Calculated properties

When gaseous Cr(CO)5⁺ (doublet, cation of: pentacarbonylchromium) is calculated with ωB97X-D3(BJ) (remark: a ground state's spin is unsure), the Hirshfeld charge on the Cr atom is 0.42 e, the least positive Hirshfeld charge on one carbonyl ligand is 0.11 e, the most positive Hirshfeld charge on one carbonyl ligand is 0.12 e, the Hirshfeld spin population on the Cr atom is 0.90, the lowest Hirshfeld spin population on one carbonyl ligand is 0.01 and the highest Hirshfeld spin population on one carbonyl ligand is 0.05. When gaseous Cr(PF3)⁺ (sextet, cation of: (trifluorophosphine)chromium) is calculated with ωB97X-D3(BJ), the Hirshfeld charge on the Cr atom is 0.70 e, the Hirshfeld charge on the trifluorophosphine ligand is 0.30 e, the Hirshfeld spin population on the Cr atom is 4.88 and the Hirshfeld spin population on the trifluorophosphine ligand is 0.12. We ran ωB97X-D3(BJ) on gaseous CrI2⁻ (sextet, anion of: chromium diiodide) and found that its Hirshfeld charge on the Cr atom is 0.01 e, its Hirshfeld charge on each I atom is -0.51 e, its Hirshfeld spin population on the Cr atom is 4.77 and its Hirshfeld spin population on each I atom is 0.11. When gaseous CrCl (name: chromium monochloride) is calculated with ωB97X-D3(BJ), the Hirshfeld charge on the Cr atom is 0.39 e, the Hirshfeld charge on the Cl atom is -0.39 e, the Hirshfeld spin population on the Cr atom is 4.92 and the Hirshfeld spin population on the Cl atom is 0.08. When gaseous CrCl4⁻ (quartet, anion of: chromium tetrachloride) is calculated with ωB97X-D3(BJ), the Hirshfeld charge on the Cr atom is 0.42 e, the least positive Hirshfeld charge on one Cl atom is -0.38 e, the most positive Hirshfeld charge on one Cl atom is -0.33 e, the Hirshfeld spin population on the Cr atom is 2.76, the lowest Hirshfeld spin population on one Cl atom is 0.05 and the highest Hirshfeld spin population on one Cl atom is 0.07. We ran ωB97X-D3(BJ) on gaseous CrO2Cl(NH2) (name: amidochlorodioxochromium) and found that its Hirshfeld charge on the Cr atom is 0.72 e, its Hirshfeld charge on each O atom is -0.27 e, its Hirshfeld charge on the Cl atom is -0.20 e and its Hirshfeld charge on the amido ligand is 0.02 e.